Calculated properties

r²SCAN+rVV10 predicts that BaAg2Te2 (barium silver telluride) in P-3m1, no. 164 has a silver 4d occupation number per atom of 9.9, a band center ε_4d − E_VBM of occupied Ag states of -3.99 eV, a barium 5p occupation number per atom of 6.0, a band center ε_5p − E_VBM of occupied Ba states of -13.45 eV, a tellurium 5s occupation number per atom of 1.8 and a band center ε_5s − E_VBM of occupied Te states of -10.95 eV.
DFT (r2SCAN) predicts that VTiCP in P63mc, no. 186 has a titanium 3d occupation number per atom of 2.9, a centroid of the occupied Ti 3d PDOS (EF = 0) of -2.96 eV, a vanadium 3d occupation number per atom of 3.9, a centroid of the occupied V 3d PDOS (EF = 0) of -2.82 eV, a carbon 2p occupation number per atom of 3.3 and a centroid of the occupied C 2p PDOS (EF = 0) of -3.91 eV.
DFT (r2SCAN) predicts that Nb2MoSb (niobium molybdenum antimonide) in Ama2, no. 40 has an antimony 5p occupation number per atom of 3.3 and a centroid of the occupied Sb 5p PDOS (EF = 0) of -4.76 eV.
r²SCAN+rVV10 gives Rb8I5Br3 in R-3m, no. 166 a rubidium 4p occupation number per atom of 6.0, a band center ε_4p − E_VBM of occupied Rb states of -9.36 eV, an iodine 5p occupation number per atom of 5.7, a band center ε_5p − E_VBM of occupied I states of -0.44 eV, a bromine 4p occupation number per atom of 5.8 and a band center ε_4p − E_VBM of occupied Br states of -0.97 eV.
DFT (r2SCAN) gives Pd2CuGa in Fm-3m a palladium 4d occupation number per atom of 9.4, a centroid of the occupied Pd 4d PDOS (EF = 0) of -3.51 eV, a copper 3d occupation number per atom of 9.8, a centroid of the occupied Cu 3d PDOS (EF = 0) of -2.60 eV, a gallium 4s occupation number per atom of 1.2 and a centroid of the occupied Ga 4s PDOS (EF = 0) of -7.38 eV.
r²SCAN+rVV10 gives RbHgInCl4 (rubidium mercury indium chloride) in P21/m, no. 11 an indium 5p occupation number per atom of 1.4, a chlorine 3p occupation number per atom of 5.5 and a band center ε_3p − E_VBM of occupied Cl states of -2.57 eV.
DFT (r2SCAN) predicts that YIrSb (yttrium iridium antimonide) in Pnma, no. 62 has an yttrium 4d occupation number per atom of 2.1, a centroid of the occupied Y 4d PDOS (EF = 0) of -2.66 eV, an iridium 5d occupation number per atom of 8.2, a centroid of the occupied Ir 5d PDOS (EF = 0) of -2.66 eV, an antimony 5s occupation number per atom of 1.5 and a centroid of the occupied Sb 5s PDOS (EF = 0) of -10.50 eV.
DFT (r2SCAN) predicts that Zn2Sr2O2TeS in P3m1, no. 156 has a zinc 3d occupation number per atom of 10, a band center ε_3d − E_VBM of occupied Zn states of -6.93 eV, an oxygen 2p occupation number per atom of 5.4, a band center ε_2p − E_VBM of occupied O states of -2.78 eV, a tellurium 5s occupation number per atom of 1.9 and a band center ε_5s − E_VBM of occupied Te states of -11.23 eV.
r²SCAN+rVV10 predicts that ReH2Br6 in P21/c has a rhenium 5d occupation number per atom of 5.2, a band center ε_5d − E_VBM of occupied Re states of -2.86 eV, a hydrogen 1s occupation number per atom of 0.6, a band center ε_1s − E_VBM of occupied H states of -6.25 eV, a bromine 4p occupation number per atom of 5.2 and a band center ε_4p − E_VBM of occupied Br states of -2.64 eV.
DFT (r2SCAN) gives Sn2Ti4CN in P-3m1, no. 164 a titanium 3d occupation number per atom of 2.8, a centroid of the occupied Ti 3d PDOS (EF = 0) of -2.63 eV, a tin 5s occupation number per atom of 1.4, a centroid of the occupied Sn 5s PDOS (EF = 0) of -7.91 eV, a tin 5p occupation number per atom of 2.9 and a centroid of the occupied Sn 5p PDOS (EF = 0) of -3.69 eV.
DFT (r2SCAN) predicts that RbLiZn2O3 (rubidium lithium zinc oxide) in P42/mnm, no. 136 has a rubidium 4p occupation number per atom of 5.9, a band center ε_4p − E_VBM of occupied Rb states of -10.17 eV, a zinc 3d occupation number per atom of 9.9, a band center ε_3d − E_VBM of occupied Zn states of -4.66 eV, an oxygen 2p occupation number per atom of 5.4 and a band center ε_2p − E_VBM of occupied O states of -2.09 eV.
DFT (r2SCAN) gives CaPdAgAu intermetallic in I-4m2, no. 119 a palladium 4d occupation number per atom of 9.6, a centroid of the occupied Pd 4d PDOS (EF = 0) of -2.50 eV, a silver 4d occupation number per atom of 9.9, a centroid of the occupied Ag 4d PDOS (EF = 0) of -5.01 eV, a gold 5d occupation number per atom of 9.8 and a centroid of the occupied Au 5d PDOS (EF = 0) of -4.63 eV.
r²SCAN+U gives GdCrF6 (gadolinium chromium fluoride) in R-3, no. 148 a gadolinium 5d occupation number per atom of 0.9, a band center ε_5d − E_VBM of occupied Gd states of -4.10 eV, a gadolinium 4f occupation number per atom of 7.1, a band center ε_4f − E_VBM of occupied Gd states of -2.48 eV, a chromium 3d occupation number per atom of 3.8 and a band center ε_3d − E_VBM of occupied Cr states of -1.96 eV.
r²SCAN+U predicts that FeSe3O9 in Cc, no. 9 has an iron 3d occupation number per atom of 6.1, a band center ε_3d − E_VBM of occupied Fe states of -3.28 eV, a selenium 4p occupation number per atom of 1.6, a band center ε_4p − E_VBM of occupied Se states of -6.62 eV, an oxygen 2p occupation number per atom of 4.7 and a band center ε_2p − E_VBM of occupied O states of -4.13 eV.
DFT (r2SCAN) gives ZrAl2Ge2 (zirconium aluminum germanide) in Cmcm, no. 63 a germanium 4p occupation number per atom of 2.8 and a centroid of the occupied Ge 4p PDOS (EF = 0) of -3.32 eV.
DFT (r2SCAN) gives Ni2InTe in Pbcm a tellurium 5s occupation number per atom of 1.8, a centroid of the occupied Te 5s PDOS (EF = 0) of -12.49 eV, a tellurium 5p occupation number per atom of 4.2 and a centroid of the occupied Te 5p PDOS (EF = 0) of -4.67 eV.
r²SCAN+rVV10 gives Rb2CeSc2Se6 (rubidium cerium scandium selenide) in C2/m, no. 12 a selenium 4p occupation number per atom of 4.8 and a band center ε_4p − E_VBM of occupied Se states of -1.55 eV.
DFT (r2SCAN) gives parawollastonite-type cadmium metasilicate a cadmium 4d occupation number per atom of 9.9, a band center ε_4d − E_VBM of occupied Cd states of -5.85 eV, a silicon 3p occupation number per atom of 0.9, a band center ε_3p − E_VBM of occupied Si states of -4.27 eV, an oxygen 2p occupation number per atom of 5.2 and a band center ε_2p − E_VBM of occupied O states of -2.54 eV.
r²SCAN+U gives NiCu2GeO4 in Fmm2, no. 42 a copper 3d occupation number per atom of 9.8, a centroid of the occupied Cu 3d PDOS (EF = 0) of -1.03 eV, a nickel 3d occupation number per atom of 8.3, a centroid of the occupied Ni 3d PDOS (EF = 0) of -4.68 eV, a germanium 4s occupation number per atom of 0.6 and a centroid of the occupied Ge 4s PDOS (EF = 0) of -9.87 eV.
r²SCAN+rVV10 gives Cs4AgAuP2 in C2/m a cesium 5p occupation number per atom of 5.9, a band center ε_5p − E_VBM of occupied Cs states of -9.98 eV, a silver 4d occupation number per atom of 9.8, a band center ε_4d − E_VBM of occupied Ag states of -4.39 eV, a gold 5d occupation number per atom of 9.7 and a band center ε_5d − E_VBM of occupied Au states of -4.01 eV.
DFT (r2SCAN) gives AgZn4Ga4 intermetallic in I4/mmm, no. 139 a silver 4d occupation number per atom of 9.8, a centroid of the occupied Ag 4d PDOS (EF = 0) of -5.68 eV, a zinc 3d occupation number per atom of 10, a centroid of the occupied Zn 3d PDOS (EF = 0) of -7.90 eV, a gallium 4s occupation number per atom of 1.4 and a centroid of the occupied Ga 4s PDOS (EF = 0) of -6.01 eV.
DFT (r2SCAN) gives Sr2PdSn in Amm2 a palladium 4d occupation number per atom of 9.6, a centroid of the occupied Pd 4d PDOS (EF = 0) of -2.79 eV, a tin 5s occupation number per atom of 1.7, a centroid of the occupied Sn 5s PDOS (EF = 0) of -7.25 eV, a tin 5p occupation number per atom of 3.8 and a centroid of the occupied Sn 5p PDOS (EF = 0) of -1.79 eV.
DFT (r2SCAN) gives Y3Si2 (yttrium silicide) in Immm, no. 71 an yttrium 4d occupation number per atom of 2.1, a centroid of the occupied Y 4d PDOS (EF = 0) of -1.82 eV, a silicon 3p occupation number per atom of 3.1 and a centroid of the occupied Si 3p PDOS (EF = 0) of -2.60 eV.
r²SCAN+U gives Ba3CaU2O9 (barium calcium uranium oxide) in P-3m1, no. 164 a barium 5p occupation number per atom of 5.9, a band center ε_5p − E_VBM of occupied Ba states of -12.70 eV, a uranium 6d occupation number per atom of 1.7, a band center ε_6d − E_VBM of occupied U states of -4.07 eV, a uranium 5f occupation number per atom of 2.6 and a band center ε_5f − E_VBM of occupied U states of -1.68 eV.
DFT (r2SCAN) predicts that Er5Pd2In4 in Pbam has an indium 5p occupation number per atom of 2.3 and a centroid of the occupied In 5p PDOS (EF = 0) of -2.30 eV.
DFT (r2SCAN) gives SrGaF6 (strontium gallium fluoride) in Fm-3m, no. 225 a gallium 4s occupation number per atom of 0.4, a centroid of the occupied Ga 4s PDOS (EF = 0) of -4.54 eV, a gallium 4p occupation number per atom of 0.5, a centroid of the occupied Ga 4p PDOS (EF = 0) of -2.60 eV, a fluorine 2p occupation number per atom of 5.6 and a centroid of the occupied F 2p PDOS (EF = 0) of -1.19 eV.
DFT (r2SCAN) gives YNi2RuGa4 intermetallic in R-3m, no. 166 a gallium 4s occupation number per atom of 1.1, a centroid of the occupied Ga 4s PDOS (EF = 0) of -7.18 eV, a gallium 4p occupation number per atom of 2.2 and a centroid of the occupied Ga 4p PDOS (EF = 0) of -3.71 eV.
DFT (r2SCAN) predicts that YbPdAs (ytterbium palladium arsenide) in P-62m, no. 189 has an ytterbium 5d occupation number per atom of 2.0, an ytterbium 4f occupation number per atom of 13.6, a centroid of the occupied Yb 4f PDOS (EF = 0) of -0.72 eV, a palladium 4d occupation number per atom of 9.3, a centroid of the occupied Pd 4d PDOS (EF = 0) of -2.96 eV and an arsenic 4s occupation number per atom of 1.4.
DFT (r2SCAN) predicts that Ba2SrCaPt in P4/mmm has a barium 5p occupation number per atom of 6.0, a centroid of the occupied Ba 5p PDOS (EF = 0) of -14.15 eV, a platinum 5d occupation number per atom of 9.6 and a centroid of the occupied Pt 5d PDOS (EF = 0) of -2.96 eV.
r²SCAN+rVV10 gives Cs2KGdBr6 (cesium potassium gadolinium bromide) in Fm-3m, no. 225 a cesium 5p occupation number per atom of 6.0, a band center ε_5p − E_VBM of occupied Cs states of -6.75 eV, a potassium 3p occupation number per atom of 6.0, a band center ε_3p − E_VBM of occupied K states of -11.37 eV, a gadolinium 5d occupation number per atom of 1.8 and a gadolinium 4f occupation number per atom of 7.1.
DFT (r2SCAN) gives Zn3Ga2 intermetallic in R-3m, no. 166 a zinc 3d occupation number per atom of 10, a centroid of the occupied Zn 3d PDOS (EF = 0) of -7.91 eV, a gallium 4s occupation number per atom of 1.2, a centroid of the occupied Ga 4s PDOS (EF = 0) of -5.66 eV, a gallium 4p occupation number per atom of 2.1 and a centroid of the occupied Ga 4p PDOS (EF = 0) of -4.66 eV.
DFT (r2SCAN) predicts that Mg2Ag2Ga intermetallic in C2/m, no. 12 has a silver 4d occupation number per atom of 9.8, a centroid of the occupied Ag 4d PDOS (EF = 0) of -5.42 eV, a gallium 4s occupation number per atom of 1.5, a centroid of the occupied Ga 4s PDOS (EF = 0) of -6.37 eV, a gallium 4p occupation number per atom of 3.0 and a centroid of the occupied Ga 4p PDOS (EF = 0) of -3.05 eV.